Simulation summary

amorphous InGaZnO4 (cooled at 270 K/ps), In atom (bonded to 5 O; to 6 O without the defect; 3.95 Å from the defect) at an O vacancy (charge 0; the missing O was bonded to 2 In and 1 Ga; nearest metals Ga at 1.1 Å, In at 2.0 Å, In at 3.0 Å, Zn at 3.2 Å and In at 3.6 Å) by LAK on r²SCAN geometries (remark: such values missed their lab check, which had only other elements; a learned potential made the glass; includes a lasting rearrangement of the glass) → C_Q(¹¹⁵In) -330 MHz